First-principles data

- glassy Ga16Ge40Sb11Te33: r2SCAN+rVV10 (remark: a learned potential made the glass) density 5.482 g/cm³, Young's modulus 43.2 GPa, mean coordination 3.39, mean bond length 2.627 Å, formation energy 0.00466 eV/atom
- glassy As29Sb31Se10S30: r2SCAN+rVV10 (remark: a learned potential made the glass) density 4.591 g/cm³, Young's modulus 23.4 GPa, mean coordination 2.65, mean bond length 2.538 Å, formation energy -0.0667 eV/atom